conversion of adsorbed Ti(N(CH₃)₂)2Cl₂ and AlCl₂ species into adsorbed Ti(N(CH₃)₂)2Cl and AlCl₃ species on γ-TiAl(110) with Al termination by rev-vdW-DF2 → stretched Ti-Cl bond length in the TS geometry (bond breaking) 3.30 Å, dTS(Cl-Al), forming bond 2.35 Å, TS imaginary mode frequency with a frozen slab (absolute value) 61 1/cm, Bader charge on the adsorbate in the transition state (net) -2.30 e, ZPE correction to the forward barrier -0.02 eV
Si-I, interstitial chromium, total magnetic moment 5 μB for q = +1 and 4 μB for q = 0 by DD-r2SCAN (remark: from an extrapolated curve; such barriers missed their lab check, and real ones can be far lower) → classical barrier to electron trapping by the defect in charge state +1, from configuration-coordinate curves 0.04 eV
HCl-adsorbed α-quartz SiO₂(0001) (1.4 molecules/nm², initially bare with Si–O–Si termination), removal of one surface atom as H2O(g), surface area of 1.44 nm² per cell by r2SCAN+rVV10 (remark: not checked against measurements; a rebuilt layer, which a real surface needn't reach; an upper bound) → lowest-energy removal cost among the sites examined, any ligands taken off the surface 4.97 eV
amorphous Si₃N₄ slab terminated by NH₂ (4.3 nm⁻²) and NH (4.3 nm⁻²), B atom (bonded to 3 Cl, and to N of the surface) of intact adsorbed BCl3, θ = 0.86 nm⁻² by r2SCAN on r2SCAN+rVV10 geometries (remark: one small patch, and a learned potential made the glass; the surface is metastable, as it has a lower form) → Bader charge on B in the ground state 2.09 e, net Bader charge of the core-ionized boron atom, core-hole charge included 0.77 e, core-hole-induced increase in the adsorbate's Bader electron count (overestimates CT) 0.59
a free-standing (100) film of 4 cation layers cut from body-centred tetragonal (P42/mnm) GaN, indexed on a 5.5 × 5.5 × 3.2 Å cell, bare by r2SCAN+rVV10 (remark: not checked against measurements) → cation layer 1–2 spacing (surface layer = 1, avg. of both sides) 2.614 Å, cation layer 2–3 spacing (surface layer = 1, avg. of both sides) 2.685 Å
a-Al₂O₃ with a surface OH coverage of 7.2 per nm², tetrakis(dimethylamido)hafnium adsorbed on a full inhibitor layer of bis(dimethylamino)dimethylsilane (bound by SiMe2(NMe2)2 + H* → SiC4H12N* + C2H7N; 1.8 per nm²), less one molecule per cell,, A = 1.11 nm² per cell by HSE06-D3(BJ)//r2SCAN+rVV10 (remark: not checked against measurements; crowded by its periodic images; one patch of a glass that a learned potential made; the slab has a lower form) → molecular adsorption energy, E(surface + molecule) − E(surface) − E(molecule) -1.57 eV
Pca2_1 ZrO₂ (010) slab in vacuum (6 cation layers), polar axis: c, adsorbate: O as peroxide, atoms added per face per cell: 1, cell area: 27 Å² by r2SCAN+rVV10 (remark: not checked against measurements) → γ_surf (mean of both faces, relative to the crystal and free O2 at 0 K) 2.11 J/m², E_form from bulk monoclinic P21/c and free molecular O₂ at 0 K 624.4 meV per cation, bulk energy of the parent phase with respect to monoclinic P21/c bulk 34.8 meV per cation, energy change on O₂ uptake by the bare film to form peroxide, per oxygen atom added (negative if favored) 0.035 eV, magnitude of the vacuum-level step across the film 0.00 eV, ionisation energy change ΔIE from the bare film (bulk band-edge reference, two-face average) 0.03 eV
m-HfO₂, complex formed by substitutional magnesium on the hafnium site and interstitial hydrogen, charge 0, spin 1/2, about C1 symmetry, nucleus: O with 3 Hf at 2.08 to 2.15 Å and 1 O at 2.34 Å, 2.34 Å from the atom with the most spin by r2SCAN on HSE06 geometries (remark: this charge is never the stable one; in a test radical the isotropic part was over 25% off the all-electron value) → Fermi contact hyperfine coupling a_iso of ¹⁷O -50.6 MHz, ¹⁷O dipolar hyperfine coupling T (A∥ = a_iso + 2T) -41.5 MHz
Re(0001) whose terrace holds 5.7 Cl atoms per nm², etch step *ReCl4 + *Cl → ReCl5(g) (the Re is an adatom, and takes Cl from the terrace), surface area of 1.05 nm² per cell by RPBE//r2SCAN+rVV10 (remark: not checked against measurements; a structure isn't fully relaxed) → surface reaction energy before product desorption 0.22 eV, ΔEr to the lowest-energy adsorbed product found -0.09 eV
wurtzite GaN alloyed with In at 8.33% of the cation sites, (0001) film, +3% biaxial strain, one Ga₄₄In₄N₄₈ SQS, single-domain by DFT-r2SCAN (remark: not checked against measurements) → elastic constant C11 293 GPa, elastic constant C12 86 GPa, elastic constant C13 84 GPa, elastic constant C33 319 GPa, elastic constant C44 96 GPa
P21/c monoclinic phase of HfO₂ with Lu dopants on 6.25% of cation sites and Ta co-dopants on 6.25%, zero external stress, random alloy modelled by one Hf₂₈Lu₂Ta₂O₆₄ SQS by DFT (LDA) (remark: not checked against measurements) → mean optical dielectric constant 5.03
Mg on Ta's site in amorphous Ta50N32O18, mean over sites by PBEsol on r2SCAN geometries (remark: not checked against measurements; a learned potential made the glass; sites were chosen for an easy hop of the host's atom) → vacancy binding energy, Eb, with a neighbouring Ta vacancy (positive if attractive) 0.23 eV
amorphous InGaZnO_x (In/Ga/Zn molar ratio 10/1/1), O atom (bonded to 3 In and 1 Ga; 2.97 Å from the defect) at interstitial H (charge -1; as a hydroxyl; nearest metals In at 2.6 Å, In at 2.7 Å, In at 2.7 Å, In at 2.8 Å and In at 2.9 Å) by LAK on r2SCAN geometries (remark: such values missed their lab check; a learned potential made the glass; it may ionize in a larger cell; metals trap two of the electrons, and in HSE06 such forms are almost never as stable as charge +1) → nuclear quadrupole coupling constant C_Q of ¹⁷O -2.29 MHz
low-density a-InGaZnO₄ (ρ = 4.75 g/cm³), O atom (neighbours Ga at 1.81 Å (which has 4 O), Zn at 2.03 Å (4 O), In at 2.12 Å (4 O); 3.02 Å from the defect) at an O vacancy holding one H (charge +1; as H on metal; the missing O was bonded to 1 In and 2 Ga; nearest metals In at 2.0 Å, Ga at 2.7 Å, Ga at 2.9 Å, Zn at 3.2 Å and Zn at 3.3 Å) by HSE06 ΔSCF on r2SCAN geometries (remark: not checked against measurements; a learned potential made the glass; includes a lasting rearrangement of the glass; without the cell's charged background, about 0.2 eV higher per unit of positive charge) → O 1s BE shift vs. mean O BE of the defect-free film -0.31 eV
gas-phase CH₃CHFCH₃ fragmenting into CH₃CHFCH₂ and atomic hydrogen, parent molecule: 2-fluoropropane by ωB97M-V//ωB97X-D3(BJ) (remark: not checked against measurements) → BDE at 0 K 4.37 eV
Cu₂O(100) with 5.6×10¹⁴ cm⁻² bridging OH (copper native oxide model), reaction Hf(NMe2)4 → Hf(NMe2)3* + NMe2* (Hf(NMe2)4 = tetrakis(dimethylamido)hafnium) at a full inhibitor layer of ethanol (bound by EtOH + OH* → C2H5O* + H2O; 5.6 per nm²), less one molecule per cell,, A = 1.43 nm² per cell by HSE06-D3(BJ)//r2SCAN+rVV10 (remark: not checked against measurements; other bonds change too) → ΔE, separated reactants → adsorbed products 0.79 eV
gaseous AsH(SiH3)⁻, singlet, anion of: hydrido(silyl)arsenic by ωB97X-D3(BJ) → zero-point energy 0.848 eV, lowest harmonic frequency 199 1/cm, maximum harmonic vibrational wavenumber 2144 1/cm
Au adatom on a freestanding GaTe monolayer by DFT-HSE06 (remark: the same atoms are lower as another defect; such sites, shapes and spins missed their lab check) → total spin magnetisation (q = +1) 0.0 μB, shortest Au–Ga interatomic distance at charge +1 2.50 Å, vertical height of Au above the outermost atomic layer of the monolayer, charge state +1 0.54 Å, Au Bader charge, charge state +1 -0.28 e, total spin magnetisation (q = 0) 1 μB, shortest Au–Ga interatomic distance at charge 0 2.56 Å
SF4 adsorbed on bare Ir(111), coverage 0.98 per nm², intact by r2SCAN+rVV10 (remark: at best metastable, as a reacted form is lower in r2SCAN+rVV10) → shortest S(adsorbate)-Ir(surface) bond length 2.18 Å, maximum change in S–F bond length upon adsorption 0.010 Å
amorphous In-Zn oxide (In:Zn = 1:3), Zn atom (bonded to 4 O; 3.49 Å from the defect) at interstitial H (charge -1; as a hydroxyl; nearest metals In at 2.4 Å, Zn at 2.5 Å, Zn at 2.6 Å, Zn at 2.8 Å and Zn at 2.9 Å) by HSE06 on r2SCAN geometries (remark: such values missed their lab check; a learned potential made the glass; it may ionize in a larger cell; metals trap two of the electrons, and in HSE06 such forms are almost never as stable as charge +1; includes a lasting rearrangement of the glass) → ⁶⁷Zn quadrupolar coupling constant C_Q 18.9 MHz
4H-SiC(0001), with one H on each top Si atom, after adsorbing 6.1 HCl per nm², removal of one surface atom as SiCl4(g), surface area of 0.98 nm² per cell by HSE06//r2SCAN+rVV10 (remark: not checked against measurements; a rebuilt layer, which a real surface needn't reach; an upper bound; on the hexagonally stacked one of this polytype's two terraces) → lowest-energy removal cost among the sites examined, any ligands taken off the surface 1.02 eV
Al4Ca (I4/mmm), 0.2 at.% excess Ca by RPBE + dilute-defect thermodynamics (remark: the same calculation in r2SCAN missed its lab check on diffusion in compounds) → Q_eff(V_Al, ⟂ c, 300 °C) = E_f + Em 0.35 eV, total effective activation energy Q for diffusion perpendicular to the c axis by the Ca antisite/vacancy defect pair at 300 °C, sum of formation and migration terms 1.27 eV, Q_eff (E_f + Em) for diffusion via Al interstitials, ⊥ c, 300 °C 2.46 eV
cleavage of the Ge–Si bond by HF in water for the GeHF₂-SiH₃ cluster model of SiGe, 1 M etchant, +3 explicit H2O, direct reaction, no adduct formed by PBE0-D3(BJ)/SMD//B3LYP-D4 (remark: this method missed its lab check; ωB97M-V's barriers for Ge and SiGe are far above those from measured etch rates) → Gibbs free energy barrier at 25 °C (largest rise from the reactants or any preceding minimum) 181.4 kJ/mol, log10(k_Eyring/s⁻¹) per bond at 25 °C with 1 mol/L etchant -19.0
tellurium-doped InP (F-43m) with a dopant concentration of 6.1×10²⁰ atoms/cm³ (3.12% of the phosphorus replaced), non-SOC calculation, ordered array of charge-neutral dopants, undoped r2SCAN+rVV10 cell parameters by TASK on r2SCAN geometries (remark: not checked against measurements) → rigid-band Fermi level above the CBM of the pristine host at the same electron density 0.734 eV, g(EF) of the undoped host in the rigid-band model at equal electron concentration 4e+21 per eV per cm³
zinc-blende GeSi (F4̄3m), complex formed by a silicon vacancy and interstitial fluorine, alloy with ordered site occupancy, spin-only moment 1 μ_B at charge state 0, 2 μ_B at charge state -1 by DD-r2SCAN (remark: the same atoms are lower as another defect; the spin is unsure; such values missed their lab check) → FWHM at 0 K of the luminescence from electron capture by a centre of charge 0 0.10 eV
a-SiOC (9 at.% C, H-free, Si₄₂C₁₀O₆₄ supercell), reaction Si-C + H2O → Si-OH + H-C of one molecule with one Si-C bond, for cleavage of one typical Si–C bond of length 1.89 Å, Si center bound to 2 O and 2 C, departing C bound to 4 Si, angles at C of 84°, 103° and 112° to the bond by PBE0-D3(BJ) on r2SCAN+rVV10 geometries (remark: the glass is a bond-switching model) → theoretical band gap at Γ of the host cell before the molecule is added 6.84 eV, theoretical Γ-point band gap of the supercell in the pre-reaction complex 6.84 eV, theoretical electronic gap of the cell at k = 0 in the transition state (TS) 6.08 eV, theoretical band gap Eg of the simulation cell (Γ point, product) 6.78 eV
wurtzite GaN alloyed with Sc at 33.3% of the cation sites, (0001) film, 0% biaxial strain, one Ga₃₂Sc₁₆N₄₈ SQS by DFT-r2SCAN (remark: not checked against measurements) → unit-cell parameter a 3.304 Å, unit-cell parameter c 5.207 Å
reaction Ru(acac)2(CO)2(g) + 2 SiH(CH3)3(g) → Ru(s) + 2 SiH3OC(CH3)(CHC(CH3)(O))(g) + 7/2 C2H4(g) + CO2(g), acac: acetylacetonate by optB88-vdW//rev-vdW-DF2 (remark: this method missed its lab check, putting depositions too far uphill) → reaction energy without zero-point or thermal corrections 4.84 eV, reaction Gibbs energy at 200 °C with all gaseous species at partial pressures of 1 bar 2.07 eV, reaction Gibbs energy at 300 °C with all gaseous species at partial pressures of 1 bar 1.58 eV, reaction Gibbs energy at 400 °C with all gaseous species at partial pressures of 1 bar 1.09 eV
gas-phase ligand exchange MoH2Cp2 + BCl3 → MoHCp2Cl + BHCl2 by transition-state theory with Eckart tunneling on ωB97M-V//ωB97X-D3(BJ) (remark: not checked against measurements) → decadic logarithm of the reaction rate constant in cm³ per molecule per second at 100 °C in the high-pressure limit -20.6, decadic logarithm of the reaction rate constant in cm³ per molecule per second at 200 °C in the high-pressure limit -19.5, decadic logarithm of the reaction rate constant in cm³ per molecule per second at 300 °C in the high-pressure limit -18.8, decadic logarithm of the reaction rate constant in cm³ per molecule per second at 400 °C in the high-pressure limit -18.2
perovskite SrTiO3 with 1 Hf for Ti in 4 formula units, (110) film clamped to the lattice of SrRuO3, space group P1 by r2SCAN+rVV10 (remark: not checked against measurements; for one orientation of the dopants) → average Sr bond length 2.717 Å, minimum first-shell bond length R_min of Sr 2.527 Å, Sr effective coordination number 10.6, greatest distance of any Sr atom from its ideal site 0.10 Å, average Hf bond length 2.045 Å, minimum first-shell bond length R_min of Hf 2.027 Å
gas-phase reaction WOF4(NH2Me) → WOF4 + MeNH2 by a collision-limit estimate on PBE0-D3(BJ) (remark: not checked against measurements) → upper-limit estimate of log10(k∞ / s⁻¹) at T = 200 °C 5.7, upper-limit estimate of log10(k∞ / s⁻¹) at T = 300 °C 7.8, upper-limit estimate of log10(k∞ / s⁻¹) at T = 400 °C 9.3
Si substituting for Mo at the asymmetric 60° grain boundary (-9 3 4)/(-5 -1 20) in C11b MoSi2, lowest-energy of the configurations sampled, 6.63 antisite atoms nm⁻² by LAK + Landauer transport (remark: the same calculation in r2SCAN missed its lab check on pure metals' clean boundaries; includes any change in the boundary's own structure; a lower structure may exist; sensitive to the cell, as the crystal has few channels; may not be converged) → ΔRA relative to the clean boundary 12.3 fΩ m²